With GGA-PBEsol, we obtain for a (10-10) slab of LaCuGa (P-62m) (t_film = 6.1 Å) a workfunction of 2.64 eV.

With GAM, we obtain for MgCu2SiSe4 (I-42m) a hole effective mass (harmonic mean over directions) of 0.408 mₑ.

Calculations on C substituting for N in ScZrN2 (R-3m) (1 in 14) with vdW-DF3-opt1 yield a DOS near E_F (about ±0.4 eV) of 0.228 states/eV per atom.

Calculations on substitutional Ca on the La site (CaLa) in anti-ThCr2Si2-type La2BiO2 (substituted fraction x = 1/10) with HSE yield a ΔE_sub of 1.48 eV.